r2SCAN+rVV10 gives the etch step (*Si)2(*SiH)SiH + F2(g) → (*Si)2SiHF + *SiHF (F2 breaking the Si-Si dimer bond; biaxially strained by -2%) on Si(100)(2×1) with two H atoms per dimer (one on each Si) (cell area 1.14 nm²) (remark: the molecule's second half may instead land elsewhere or escape) a new Si-F bond length in the product, shorter of two of 1.60 Å and a d(Si-F) of the newly formed bond in the product, longer of two of 1.60 Å.